| formula | space group | system | method | remark | result | measured |
|---|---|---|---|---|---|---|
| Hf2NSe | R3m, no. 160 | - | DFT (PBEsol) | - | directionally averaged resistivity–mean free path product 9.959 10⁻¹⁶ Ω m²; in-plane ρ0 × λ (⊥ c) 11.09 10⁻¹⁶ Ω m²; ρλ along the c-axis 8.275 10⁻¹⁶ Ω m²; Poisson's ratio (Voigt–Reuss–Hill average) 0.283; longitudinal wave velocity of the polycrystalline aggregate 4.876 km s⁻¹; aggregate shear-wave velocity VS 2.684 km s⁻¹ | - |
| zinc sulfide | P4_2/mnm, no. 136 | - | DFT (PBEsol) | - | computed minimum direct band gap 2.244 eV | ZnS (sphalerite, F-43m): band gap = 3.8 eV (p-type) |
| HfTiPd | P4/nmm, no. 129 | fixed HfTiCu cell | DFT (PBEsol) | - | N(E) within ~0.2 eV of EF 0.831 states/eV per atom | - |
| W4Ti2C3Si3 | P3m1, no. 156 | - | hybrid DFT (HSE06) | - | average volume per atom 12 Å^3/atom | - |
| Pd2CoAu | P4/mmm | - | DFT (PBEsol) | - | bulk modulus 199 GPa | - |
| LiAgGa2Se3Te | P1, no. 1 | - | vdW-DF-cx | - | average volume per atom 26 Å^3/atom | - |
| ZrRh2Li | P4/mmm, no. 123 | - | rev-vdW-DF2 | - | E_f -0.5 eV/atom | - |
| ω-titanium | - | +1.5% [0001] uniaxial strain | MEAM (force field) | without LO-TO splitting | ω_max(Γ) 255 1/cm | - |
| Sr2HfZrO6 | I4/m, no. 87 | - | r2SCAN+D3(BJ)-ATM | doubtful | direction-averaged hole mass mh (harmonic mean) 2.531 m_0 | - |
| V2PdN | R3m | - | PET-OMAD-S (machine-learned potential) | - | elastic tensor component C44 67.48 GPa; Poisson's ratio (Voigt–Reuss–Hill average) 0.337; longitudinal wave velocity of the polycrystalline aggregate 6.271 km s⁻¹; aggregate shear-wave velocity VS 3.111 km s⁻¹; Debye temperature derived from elastic moduli 463.6 K | - |
| ZrPtSSe3 | P3m1 | +2.25% biaxial strain in the (0001) plane, other dimensions held | HISS+SOC | - | computed minimum direct band gap 1.464 eV | - |
| NbRhSn half-Heusler | - | +1.5% axial strain along [111] at fixed cross-section | r2SCANh | - | computed minimum direct band gap 1.571 eV | - |
| Ag2SiS3 | Cmc2_1, no. 36 | - | DFT (r2SCAN) | - | E_f -0.5 eV/atom | - |
| In2Al3As4Sb | R3m, no. 160 | - | TASK | - | electron band mass 0.11 m_0 | - |
| VMoC2 | R3m, no. 160 | - | DFT (PBEsol) | - | average volume per atom 10 Å^3/atom | - |
| SrGa2Se2Te2 | Cccm, no. 66 | - | DFT (LDA) | - | average volume per atom 28 Å^3/atom | - |